First-principles data

Calculations on ZnV3O8(1-10) (P1, triclinic) (outermost layer O, subsurface O and V and, on the other side, outermost layer O, subsurface O and Zn) with DFT (r2SCAN) yield a mean surface energy of 0.45 J/m² and a mean tensile surface stress averaged over directions of 1.2 N/m.